DFT results

HSE06 gives SrAg4Zn [P-6m2] (+1% biaxial strain in the (0001) plane) a theoretical E$_{gap}$ of 0.00 eV.